DFT results

At the r²SCAN level, the germanium–tantalum complex (Ge_Zr–Ta_Zr) in monoclinic zirconium oxide (space group P2_1/c, No. 14) (remark: some electrons of Ge_Zr–Ta_Zr(-2) may be the host's own) shows an E_bind (energy released on pairing) for Ge_Zr^-2 + Ta_Zr^0 → (Ge_Zr–Ta_Zr)^-2 of 0.12 eV.
At the HSE06 level, Na on Zn's site next to a vacancy of Zn in wurtzite ZnO (space group P63mc) (remark: the host may rearrange around Na_Zn–v_Zn(0); a level of Na_Zn may be missing) shows an E_bind (energy released on pairing) for Fermi energy at the valence band edge of 1.34 eV and an E_bind (energy released on pairing) for neutral pair from neutral constituents of 1.67 eV.
At the DD-RSH-CAM level, O vacancy in SrAl2O4 (space group P63) (site 6c at 0.09 0.37 0.51) (remark: further charges may be stable) shows a (+2/0) level relative to the valence band maximum of 5.11 eV and a (+2/0) level's depth below the conduction band minimum of 3.08 eV.
At the r²SCAN level, the (10-11) surface plane of Ta4Zn3 (space group P6/mmm, No. 191) (terminated by 2 Zn, with Ta beneath) shows an electron work function of 4.2 eV.